First-principles data

At the r2SCAN meta-GGA level, the (112) orthorhombic ZrPtSi surface (space group #62) shows a workfunction of 4.31 eV.